DFT results

Task: estimate the rSCAN result for BaPbHfZrO6 (Pmmm) (-2% uniaxial strain along [010]).
Answer: calculated energy gap 3.88 eV

Task: estimate the DFT (LDA) result for monoclinic Nb2Ta2CN3 (Cm).
Answer: calculated energy gap 0.00 eV

Q: What does DFT (r2SCAN) give for tetragonal V4NbSi3 (I4/mcm) (ε_biax = +2.4% in the (001) plane)?
A: The calculated energy gap is 0.00 eV.

Task: estimate the DFT (PBE) result for orthorhombic TiZrPb2O6 (Amm2).
Answer: calculated energy gap 2.32 eV

Task: estimate the HSE06@PBE result for orthorhombic AlNa3CSe (Ima2) (+2% (001) biaxial strain, out-of-plane dimension fixed).
Answer: calculated energy gap 1.12 eV

Q: What does GW (G0W0@PBEsol) give for half-Heusler NiTiGe (F-43m)?
A: The calculated energy gap is 0.94 eV.

Task: estimate the DFT (PBEsol) result for rhombohedral Al4C3 (R-3m) (-2% uniaxial strain along [0001]).
Answer: calculated energy gap 1.22 eV
Experimentally, unstrained Al4C3 (R-3m) has a band gap of 3.0 eV (approximate value).

Q: What does r2SCAN+D3(BJ) give for monoclinic Zn4CdMg3O8 (Pm) (sheared by +1.5% between the [001] and [010] axes)?
A: The calculated energy gap is 1.67 eV.

Q: What does DFT (LDA) give for tetragonal MoCaS2Cl (I-4m2) (+1.5% uniaxial strain parallel to [100])?
A: The calculated energy gap is 0.00 eV.

Task: estimate the rev-vdW-DF2 result for hexagonal Zr2S3Se (P-6m2).
Answer: calculated energy gap 0.00 eV

Task: estimate the HSE06@PBE result for orthorhombic KCNSe (Pbcm).
Answer: calculated energy gap 4.71 eV

Task: estimate the DFT (r2SCAN) result for monoclinic NiCoRu (C2/m) ([010] axis strained by +3%, remaining dimensions unchanged).
Answer: calculated energy gap 0.00 eV

Task: estimate the hybrid DFT (HSE06) result for defect chalcopyrite In2CdTe4.
Answer: calculated energy gap 1.55 eV
When it is measured, the band gap is 1.15 eV (indirect).

Task: estimate the RPBE+D3 result for wurtzite GaN (ε_biax = +1% in the (0001) plane).
Answer: calculated energy gap 1.55 eV
Experimentally, unstrained GaN (P63mc) has a band gap of 3.4 eV (bulk).

Task: estimate the WC result for tetragonal Al2LuYO6 (I-42m).
Answer: calculated energy gap 3.77 eV

Q: What does WC give for MgCdZnO3 (Imm2) (-1.5% uniaxial strain along [100])?
A: The calculated energy gap is 0.65 eV.

Task: estimate the revPBE+D3(BJ) result for orthorhombic SrSnO3 (Pnma) (+2% uniaxial strain along [010], other dimensions held).
Answer: calculated energy gap 1.58 eV
Experiment gives unstrained SrSnO3 (Pnma) a band gap of 4.16 eV.

Q: What does DFT (PBE) give for monoclinic Al2RhRu (P2/m)?
A: The calculated energy gap is 0.00 eV.

Task: estimate the HSE06@PBE result for tetragonal Cd2SSe (P-4m2) (ε_biax = -3.6% in the (001) plane).
Answer: calculated energy gap 1.45 eV

Task: estimate the DFT (PBEsol) result for monoclinic Cd3S2Te (C2/m) (sheared by +0.75% between the [010] and [100] axes).
Answer: calculated energy gap 0.00 eV

Task: estimate the DFT (PBE) result for tetragonal CrTiCa2O6 (P4/mmm) (8 GPa).
Answer: calculated energy gap 0.00 eV

Task: estimate the DFT (LDA) result for tetragonal GeSiC2 (P-4m2) (ε_biax = -0.75% in the (001) plane).
Answer: calculated energy gap 1.36 eV

Task: estimate the DFT (PBE) result for trigonal In9ScLu2 (P-3m1).
Answer: calculated energy gap 0.00 eV

Task: estimate the PBE0 result for tetragonal Ti2ZrBa3O9 (P4mm) (10 GPa).
Answer: calculated energy gap 4.06 eV